Computed values

- P3121 GeO2(10-11) on P3121 AlAsO4(01-12): r2SCAN+rVV10 with HSE06 band edges valence band offset (GeO₂ relative to AlAsO₄) -0.0204 eV, conduction band offset (GeO₂ relative to AlAsO₄) -0.819 eV